DFT results

formula & space group & theory & result \\
\hline
Mn4RuGa5 & P4/m & r²SCAN+DMFT at 600 K with a fixed double counting & resistivity's change with a tenth of the assumed scattering rate 4 %; paramagnet's power factor at 600 K by DMFT 0.0 μW/(cm K²); paramagnet's electronic thermal conductivity at 600 K by DMFT 8.1 W/(m K) \\
CsLiO2Zn & I-4m2, #119 & r²SCAN+rVV10 & volume 14.9 Å³ per atom \\
Sr4SiP4 & P-43n & DD-RSH-CAM with spin-orbit coupling & calculated excess of the least direct gap over the band gap by DD-RSH-CAM 0.00 eV \\
ZnTi2VN2 & P63/mmc & PBEsol & volume 11.3 Å³ per atom \\